Computed values

When a carbon substitutional neighboring an aluminum substitutional in alpha-Ge (at the measured lattice, charge -1, C3v symmetry, local vibrational mode: the 4th highest of 4) is calculated with r2SCAN, the ν$_{harm}$ is 322 cm^-1 and the ω$_{harm}$ (¹²C → ¹³C at the defect's C) is 321 cm^-1.
When an S atom (in F3S, which has no bond to the surface; bonded to 3 F) of reacted SF6 (split into F3S (with no bond to the surface), F (on In), F (on As) and F (on Ga)) on pristine In$_{0.5}$Ga$_{0.5}$As(110) (areal coverage of 0.69 per square nanometer) is calculated with HSE06 ΔSCF on r²SCAN+rVV10 geometries (remark: not checked against measurements; the alloy is an ordered stand-in; other products may be lower; less sure, as electrons probably drifted into a level that the hole pulls down; a charge-transfer final state, so the main line may lie higher), the shift in S 2p3/2 core ionisation energy relative to sulfur attached to 6 F in SF$_6$ gas is -5.26 eV.
When the reaction Hf-O + NH3 → Hf-NH2 + H-O of one molecule with one Hf-O bond in glassy Hf$_2$Si$_2$O$_5$N$_2$ (site: one bond selected for low TS energy, length: 2.24 Å, attacked Hf neighbours: 6 O, leaving O neighbours: 1 Si + 2 Hf, angles to the bond at O: 98°, 142°) is calculated with r²SCAN on r²SCAN+rVV10 geometries (remark: barely checked against measurements; a learned potential made the glass; other bonds change too; probably about 0.2 eV too low, to judge by coupled cluster on molecules; the search is unsure in glasses with a metal; includes a lasting rearrangement of the glass), the energy of the activated complex relative to the free gas and the bare glass is 0.00 eV.
We ran BEEF-vdW on rev-vdW-DF2 geometries on an ordered monolayer of the silanetriol C11H24O3Si (O-H* + R-Si(OH)3 → O-Si(OH)2R* + H2O, R = undec-10-enyl) on OH-terminated 4H-SiC(0001), one OH per outermost Si atom (coverage 3.49 molecules nm⁻², 2 per surface cell) (remark: not checked against measurements; on the hexagonally stacked one of this polytype's two terraces; the silanes aren't cross-linked) and found that its reaction energy per molecule relative to the uncoated surface and gas-phase molecules (negative = favorable) is -0.74 eV.